Calculations on an Au-for-Mg substitution in tetragonal MgLaCuGa2 in I-4m2, No. 119 (1 of 5 replaced) with GGA-PBEsol yield an average DOS within approximately ±0.4 eV of the Fermi level of 0.519 states/eV per atom. Calculations on a Sb-for-Te substitution in triclinic Sn3Te2S2 in P-1, No. 2 (1 of 10 replaced) with HSE yield an average DOS within approximately ±0.4 eV of the Fermi level of 0.297 states/eV per atom. With WC, we obtain for a neutral Pd vacancy (site 2 of 2) in Pd3Au12In in P4/mmm (32-atom cell) an average DOS within approximately ±0.4 eV of the Fermi level of 0.326 states/eV per atom. With GGA-PBEsol, we obtain for a Zn-for-Ni substitution (site 5 of 5) in tetragonal PtNi12Sb3 in P4/mmm, No. 123 (Zn doping level: 4.17%) an average DOS within approximately ±0.4 eV of the Fermi level of 1.115 states/eV per atom. Calculations on orthorhombic In2GaPBi2 in F222, No. 22 with rev-vdW-DF2 yield an average DOS within approximately ±0.4 eV of the Fermi level of 0.166 states/eV per atom. Calculations on tetragonal HfVTa4Si4 in P4/m, No. 83 with LAK yield an average DOS within approximately ±0.4 eV of the Fermi level of 0.471 states/eV per atom. With SOGGA, we obtain for monoclinic TaW3S5Se3 in Pm, No. 6 an average DOS within approximately ±0.4 eV of the Fermi level of 0.237 states/eV per atom. Calculations on a Ru-for-Mo substitution in Mo2GaC MAX phase (1 of 16 replaced) with r2SCAN+rVV10 yield an average DOS within approximately ±0.4 eV of the Fermi level of 0.558 states/eV per atom. Calculations on a neutral vacancy on the Al sublattice in L21 HfNi2Al (32-atom supercell) with rMS-RPBEl yield an average DOS within approximately ±0.4 eV of the Fermi level of 0.652 states/eV per atom. Calculations on Er substituting for La in LaCuO3 in R-3c (1 in 8) with HSE yield an average DOS within approximately ±0.4 eV of the Fermi level of 0.029 states/eV per atom, a spin polarization near the Fermi level of 11.31 %, a total magnetic moment per cell of 10.99 μ_B and a largest on-site spin moment of 2.968 μ_B. Calculations on an Ag-for-Mg substitution in tetragonal MgPt5P in P4/mmm, No. 123 (1 of 4 replaced) with HSE yield an average DOS within approximately ±0.4 eV of the Fermi level of 0.359 states/eV per atom. With rev-vdW-DF2, we obtain for W substituting for Nb in YNb2Al4 in I4/mmm (1 in 8) an average DOS within approximately ±0.4 eV of the Fermi level of 0.545 states/eV per atom. Calculations on monoclinic SnNi2SeS2 in C2/m, No. 12 with HSE12s yield an average DOS within approximately ±0.4 eV of the Fermi level of 0.099 states/eV per atom. Calculations on BaMgAgGa in R3m with HSE yield an average DOS within approximately ±0.4 eV of the Fermi level of 0.515 states/eV per atom. With r²SCAN, we obtain for a S-for-O substitution (3-fold site) in monoclinic CaPt2AuO6 in C2/m, No. 12 (1 of 18 replaced) an average DOS within approximately ±0.4 eV of the Fermi level of 0.236 states/eV per atom. With GGA-PBEsol, we obtain for a Co-for-Fe substitution in orthorhombic VFeIrPt in Pmmm, No. 47 (1 of 8 replaced) (remark: doubtful) an average DOS within approximately ±0.4 eV of the Fermi level of 0.837 states/eV per atom, a spin polarization near the Fermi level of -33.47 %, a total magnetic moment per cell of 11.16 μ_B and a largest on-site spin moment of 2.288 μ_B.